Task: estimate the r²SCAN+rVV10 result for the band of the umbrella of SiH3 bonded to Si (one mode per cell) at the reacting site after the step SiH4(g) → SiH3* + H* (at an adatom and the nearest rest atom (bare Si and bare Si)) on clean Si(111)-2×2 with adatoms (1.5 nm² surface cell) (remark: not checked against measurements; this method's intensities are noisy on Si and Ge, and weak ones by twofold or more; the product may have lower forms).
Answer: integrated IR absorption intensity per cell, polarised along the surface normal 94 km/mol

Q: What does PBEsol give for the band of the O-H stretch of OH bonded to Si (4 modes per cell) on SiO2(101) (α-cristobalite, 4.9 single silanols/nm²) (1.6 nm² surface cell) (remark: not checked against measurements)?
A: The integrated IR absorption intensity per cell, polarised along the surface normal is 4.5 km/mol.